compound & system & method & remark & result \\
\hline
oxygen vacancy with added hydrogen near the interface between SiO₂ and (001) silicon & a-SiO₂ side of interface 1, d = 1.1 Å & r2SCAN meta-GGA & one site in one model; one charge is only metastable; the same calculation in HSE06 missed its lab check & +1/0 trap level above the silicon valence band edge 1.08 eV; +1/-1 trap level above the silicon valence band edge 1.11 eV; 0/-1 trap level above the silicon valence band edge 1.13 eV \\
interstitial O near the interface of HfO2/SiO2 on Si(001) & 0.6 Å into the Si from interface 1, the upper (001) face of Si against SiO2, bonded to 2 Si at charge 0, bonded to 2 Si at charge -2 & HSE06 hybrid DFT & one site in one model; one charge is only metastable; its rebonding leaves an atom further out short of a bond; the defect moves or rebonds away from this site; not converged with the cell's size; its depth differs with its charge; this method missed its lab check & 0/-1 trap level above the silicon valence band edge 3.57 eV; trap depth below the Si conduction band, 0/-1 transition -2.44 eV; defect level (0/-1) above E_V of a-SiO₂ 7.42 eV; thermodynamic transition level (0/-1), energy below the conduction band minimum of amorphous SiO₂ 0.05 eV; defect level (0/-1) above E_V of a-HfO₂ 6.76 eV; thermodynamic transition level (0/-1), energy below the conduction band minimum of amorphous HfO₂ -1.21 eV \\
V_Si near the Si₃N₄/Si(001) interface & 9.3 Å into the Si from interface 1, at a site bonded to 4 Si & HISS & one site in one model; one charge is only metastable; the same calculation in HSE06 missed its lab check & +2/+1 trap level above the silicon valence band edge -0.02 eV \\
B on Si's site with added H near the interface of Si4O5N2 on Si(001) & 1.1 Å into the Si from interface 1 & TASK & one site in one model; one charge is only metastable; the same calculation in HSE06 missed its lab check & +2/0 trap level above the silicon valence band edge -0.75 eV \\
interstitial H near the interface of Hf₀.₅Zr₀.₅O₂/SiO₂ on Si(001) & first SiO₂/Hf₀.₅Zr₀.₅O₂ interface (no. 2), 0.6 Å into the amorphous SiO₂, 1 O bonding in the +1 charge state, 1 Hf bonding in the -1 charge state & HSE06 hybrid DFT & one site in one model; one charge is only metastable; the H stays a proton, with its electrons on the stack's own atoms; this method missed its lab check & +1/0 trap level above the silicon valence band edge 1.32 eV; trap depth below the Si conduction band, +1/0 transition -0.20 eV; defect level (+1/0) above E_V of a-SiO₂ 4.85 eV; thermodynamic transition level (+1/0), energy below the conduction band minimum of amorphous SiO₂ 2.63 eV; defect level (+1/0) above E_V of a-Hf₀.₅Zr₀.₅O₂ 4.43 eV; thermodynamic transition level (+1/0), energy below the conduction band minimum of amorphous Hf₀.₅Zr₀.₅O₂ 0.88 eV \\
B_Si near the HfO₂/Si(001) interface & a-HfO₂, 0.0 Å from interface 1 = upper Si(001) surface in contact with HfO₂ & TASK & one site in one model; a metastable level in HSE06; the same calculation in HSE06 missed its lab check & 0/-1 trap level above the silicon valence band edge 0.18 eV \\
interstitial H near the interface of Si2N2O on Si(001) & 5.6 Å into the Si from interface 1, bonded to 2 Si at charge +1, bonded to 1 Si at charge -1 & HISS & one site in one model; its depth differs with its charge; the same calculation in HSE06 missed its lab check & +1/-1 trap level above the silicon valence band edge 1.09 eV \\